Calculated properties

vdW-DF-cx run on Lu2IrNi3 in R-3m finished: formation energy = -0.6 eV/atom